Simulation summary

r²SCAN+SOC predicts that CuAu2AsTe4 (I-42m) has an atomic volume of 29.2 Å³ per atom.
r2SCAN predicts that zinc gallium telluride (P-42m) has an atomic volume of 30.6 Å³ per atom.
LDA predicts that ScAl2CNO (R-3m) has an atomic volume of 10.9 Å³ per atom.
HSE06 gives PdAgC2 (P63/mmc) an atomic volume of 12.5 Å³ per atom.